DFT results

* CaAs2 (Pnma), (010) surface, 9.4 Å film: DFT (PBEsol) surface energy 0.64 J/m2
* monoclinic Co3O6Rb(010) surface (C2/m), 16.8 Å thick film: r2SCAN meta-GGA net moment 0.30 μB/atom
* orthorhombic O4VW (Pbcn): DFT (PBEsol) (remark: not the ground state) density of states within about 0.4 eV of the Fermi level 0.521 states/eV per atom, spin polarisation near the Fermi level -1.53 %, largest spin moment on one atom 1.104 μB
* monoclinic As3BiS7Sn (Cm): PET-MAD-S 1.6 (machine-learned potential) (remark: doubtful: the cell and its end members may not have kept one structure) energy of mixing from SnBi4S7 and SnAs4S7 in the Cm structure 17.66 meV/atom
* tetragonal MnNb2Ta2 (I4/mmm), V_Nb⁰ center, 25-atom supercell, elemental reference states: r2SCAN meta-GGA defect formation energy 2.87 eV
* tetragonal Ir5Pt (P4/mmm): PET-MAD-S 1.6 (machine-learned potential) energy of formation 0.03 eV/atom
* Zr2VS4Te2, Bi substituting for Te (next to 2 V and 1 Zr) in a sheet, 1 in 6: PET-OMat-S (machine-learned potential) substitution energy 1.06 eV
* monoclinic Bi5TeY6(010) surface (C2/m), 19.8 Å thick film: r2SCAN meta-GGA theoretical band gap 0.00 eV
* LaBiO2Te (I4mm), (100) surface, 6.1 Å film: HSE06 hybrid DFT electron affinity 4.05 eV
* Hf3Zr2Ge3 (P63/mcm), Sc substituting for Zr, 1 in 8: r2SCAN meta-GGA density of states within about 0.4 eV of the Fermi level 0.473 states/eV per atom
* tetragonal BaO4Ru (I4_1/a): r2SCAN meta-GGA (remark: not the ground state) lattice constant a 5.575 Å, lattice constant c 12.88 Å, density 5.019 g/cm³, mean distance to the nearest neighbour 1.938 Å, mean distance from Ba to its 8 nearest neighbours 2.758 Å
* TaW2MoSe8 (P-6m2), neutral Mo-on-W antisite, 36-atom cell: HSE06 hybrid DFT density of states within about 0.4 eV of the Fermi level 0.174 states/eV per atom
* γ-MoC (P-6m2), B substituting for C, 1 in 18: MS-PBEl density of states within about 0.4 eV of the Fermi level 0.258 states/eV per atom
* tetragonal O4Te3U4 (I4/mmm), N_O center, 25% N substitution: PBEsol+SOC density of states within about 0.4 eV of the Fermi level 1.700 states/eV per atom, net spin moment of the cell 7.091 μB, largest spin moment on one atom 2.021 μB, largest orbital moment on one atom, in size 1.695 μB
* orthorhombic PbO (lead(II) oxide) (Pnma), two-dimensional crystal, 1-layer slab: r²SCAN+rVV10 ionization energy 5.02 eV
* Zr3Ga5 (Cmcm), (110) surface, 11.0 Å film: r²SCAN+SOC work function 4.24 eV